* Cu (Fm-3m), cleavage through a sheet of S on Cu sites in the (111) plane, 6.03 S per nm² or 1 per 3 primitive cells of the plane, neutral cell, cut between atomic planes 2.06 Å apart: PBEsol on rescaled r2SCAN geometries (remark: the same calculation in r2SCAN missed its lab check) change in the relaxed work of separation per S atom (its segregation energy from the crystal to the new surface, negative if it embrittles) -1.34 eV, relative change in the relaxed work of separation (from the pure crystal's) -39.5 %